Compound & System & Theory & N↑ − N↓ summed over all Mn atoms [electrons] & N↑ − N↓ summed over all O atoms [electrons] & N↑ − N↓ summed over all Y atoms [electrons] \\
\hline
bixbyite yttrium oxide & manganese substitutional on yttrium, charge -1, spin 5/2, on the Y site with 6 O at a mean 2.28 Å, about S6 symmetry & PBEsol on HSE06 geometries & 4.59 & 0.36 & 0.04 \\